First-principles data

According to r²SCAN, triclinic ordered NaSbS₀.₅TeSe₀.₅ (P1) (remark: without LO-TO splitting) has a highest optical phonon frequency at Γ of 322 cm⁻¹.
According to GFN1-xTB (tight binding), tetragonal ordered GaP₀.₂As₀.₈ (I4̄) (remark: without LO-TO splitting) has a highest optical phonon frequency at Γ of 302 cm⁻¹.
At the PET-OMat-S (machine-learned potential) level, SiGeO4 (Cc) (+0.8% biaxial strain in the (001) plane) shows an average volume per atom of 16.4 Å3/atom.
According to PBEsol+DMFT, orthorhombic Co₅Pt (Cmmm) has a calculated bandgap of 0.00 eV.
According to GGA-PBEsol, ScV3N4 (Cmmm) has a bulk modulus of 306 GPa.
At the PBEsol+DMFT level, MgNiP (P63/mmc) shows a largest persistent d-electron local moment in the paramagnet of 0.068 Bohr magnetons, an instantaneous d-shell moment (maximum over sites) of 0.940 Bohr magnetons and a quasi-particle mass in units of the bare band mass of 1.195.
According to GGA-PBEsol, FePt2Ni (Cmmm) has a total magnetic moment per atom of 1.18 μ_B/atom.
According to HSE, tetragonal AuAlS₂ (I4/mcm) has a calculated bandgap of 0.00 eV.
At the Stillinger-Weber (force field) level, orthorhombic Hg₇S₃Te₄ (Imm2) shows an average volume per atom of 29.7 Å3/atom.
At the HSE level, rhombohedral BaIrNiCu (R3m) ((0001) in-plane biaxial strain of -0.8%) shows a calculated bandgap of 0.00 eV.
At the HSE level, tetragonal Na₂TlPSe₄ (I4̄2m) (P = 6 GPa) shows a calculated bandgap of 2.57 eV.
At the DFT-LDA level, hexagonal ZrPd₂Sn (P6₃/mmc) shows a near-Fermi-level density of states (DOS, window half-width ≈ 0.2 eV) of 0.645 states/eV per atom.
According to HSE06+D3(BJ), monoclinic Zr₂TiSnS₆Se₂ (Cm) has an average volume per atom of 21.5 Å3/atom.
At the optB86b-vdW level, tetragonal Cd₃Pt₄Cu (I4/mmm) shows a near-Fermi-level density of states (DOS, window half-width ≈ 0.2 eV) of 0.304 states/eV per atom.
At the rev-vdW-DF2 level, rhombohedral CaAs₂S₄ (R3̄m) shows a second-order elastic constant C33 of 47.11 GPa, a second-order elastic constant C44 of 24.19 GPa and a VRH Poisson's ratio of 0.235.
At the r2SCAN+rVV10 level, Sc2CH2 (P-3m1) (+0.5% biaxial strain in the (0001) plane) shows a near-Fermi-level density of states (DOS, window half-width ≈ 0.2 eV) of 0.118 states/eV per atom, an E(ε) − E(0) of 0.497 meV atom⁻¹ and an average in-plane stress (tensile positive) of 1.464 GPa.
At the MACE-MPA-0 (machine-learned potential) level, GeS2 (I41/amd) shows a lowest ω_opt(Γ) (< 0 if imaginary) of -194.2 cm⁻¹.
According to MS1, tetragonal HfRuCoP₂ (I4̄m2) has a formation enthalpy of -0.73 eV/atom.
At the CHGNet 0.3.0 (machine-learned potential) level, orthorhombic Tl₃H₂Cl (Immm) (P = 1.5 GPa) shows an average volume per atom of 21.5 Å3/atom.
At the PET-OMat-S (machine-learned potential) level, tetragonal CuAu₂Zn (P4mm) shows a formation enthalpy of -0.11 eV/atom.
At the rSCAN level, RbKCa2P2 (P4mm) shows a calculated bandgap of 1.99 eV.
At the r²SCAN level, orthorhombic MnSn₄ (Fmmm) shows a total magnetic moment per atom of 0.00 μ_B/atom.
According to r2SCAN+SOC, orthorhombic Sr₂YScPt₄Zn₂ (C222) has a formation enthalpy of -0.91 eV/atom.
According to GGA-PBEsol, Cr2Pt3 (I4/mmm) (on the lattice of V2Pt3) has an avg. NN distance r_NN of 2.619 angstrom and a mean Cr-site bond distance (CN = 12) of 2.668 angstrom.